{"formula": "potassium tetraselenoantimonate", "sg": "No. 161", "xc": "HSEsol", "computed bandgap [eV]": 2.5}
{"formula": "CaY2Ge4O12", "sg": "No. 125", "xc": "HSE06", "computed bandgap [eV]": 5.3}